An O atom (bonded to 2 Al at 1.71 to 1.77 Å with an angle of 135°; 3.0 Å into the amorphous Al2O3 from the interface) in a stack of amorphous-Al₂O₃/ZnO(112̄0) stack was studied in PBEsol ΔSCF on HSE06 geometries (remark: atoms' shifts narrowly missed their lab check; one small model of the interface; includes this model's interface dipole), where its ΔBE(O 1s) vs. the ZnO interior mean equals -0.83 eV, its initial-state O 1s CLS (vs. ZnO interior average) equals -1.83 eV and its screening contribution to the O 1s binding energy shift relative to the average in the ZnO interior equals 1.00 eV.

CH2CHCH adsorbed on Mo(110) was studied in rev-vdW-DF2, where its shortest adsorbate-to-substrate C–Mo bond distance equals 2.17 angstrom, its shortest adsorbate-to-substrate H–Mo bond distance equals 2.04 angstrom, its length of the longest C-H bond within the adsorbed species equals 1.15 angstrom and its max. C-C bond length (adsorbate) equals 1.45 angstrom.